Computed values

Crystal	Functional	Remark	log10(k/s⁻¹) for crossing the permeation barrier, per pore, from the gas at 1 bar and 25 °C	log10(k/s⁻¹) for crossing the permeation barrier, per pore, from the gas at 1 bar and 400 °C
one H2 molecule on free-standing graphene with a four-atom hole (one C and its three neighbours)	transition-state theory on HSE06-D3(BJ) on r2SCAN+rVV10 geometries	not checked against measurements; rough, by a factor of ten or more; no tunnelling	-13.9	-2.5